Calculated properties

PBEsol ΔSCF on r2SCAN+rVV10 geometries predicts that a C atom (in a molecule with no bond to the surface; bonded to 3 C and Ru; one of 2 alike) of intact adsorbed Ru(EtCp)2 on hydroxylated monoclinic HfO$_2$($\bar{1}$11) surface (2.3 terminal OH/nm², 2.3 bridging OH/nm²) (at a coverage of 0.76/nm²) (remark: its lab check passed, but had no case like this) has a core-level C 1s binding energy (from the vacuum level of the adsorbate-free surface, calibrated to one measured line) of 289.85 eV.
HSE06 ΔSCF on r2SCAN+rVV10 geometries gives a C atom (in C2H5OSb; bonded to 3 H and C) of the adsorbed product of the step O-Sb(OEt)2* + H → O-Sb(OEt)* + EtOH (earlier: Sb(OEt)3 binds at O-H and loses OEt as EtOH) on (101)-oriented α-cristobalite SiO$_2$ with a single-silanol surface concentration of 4.9 × 10¹⁴ cm⁻² (at a coverage of 0.61/nm²) (remark: its lab check passed, but had no case like this; the product may have lower forms; less sure, as electrons probably drifted into a level that the hole pulls down) a core-level C 1s binding energy (from the vacuum level of the adsorbate-free surface, calibrated to one measured line) of 289.93 eV.